| formula | case | theory | remark | result |
|---|---|---|---|---|
| a-SiO<sub>2</sub> surface at a coverage of 4.1 OH/nm² | band of the O-H stretch of hydrogen-bonded OH bonded to Si (the higher in wavenumber of 2 such; one mode per cell) at the reacting site before the step O-SiHCl2* + H2O → O-SiHCl(OH)* + HCl (earlier: SiHCl3 binds at O-H and loses Cl as HCl), 1.5 nm² per periodic cell | DFT (PBEsol) | such values missed their lab check in r2SCAN+rVV10; one small patch, and a learned potential made the glass | harmonic vibrational wavenumber ν̃ 3306 cm-1 |
| Ti at a Σ3(110) twist GB in bcc Mo | Mo-site substitution at the site of greatest compression, GB area per solute 0.84 nm² | DFT (r2SCAN) | this method missed its lab check | segregation energy ΔE<sub>seg</sub> from a bulk Mo substitutional site (negative if bound) 0.12 eV |